Computed values

ordered In0.2Ga0.8P0.2Sb0.8 (space group R3m) was studied in GGA-PBEsol, where its Debye temperature from elastic constants equals 248.5 K.

ScInAlN3 (space group C2/c) was studied in GGA-PBEsol, where its Debye temperature from elastic constants equals 707.1 K.

Within GGA-PBEsol, Fr2MgF4 (space group I4/mmm) is found to have a Debye temperature from elastic constants of 189.9 K.

TaCu2Co3Al3 (space group Amm2) was studied in MACE-MPA-0 (machine-learned potential), where its Debye temperature from elastic constants equals 366.3 K.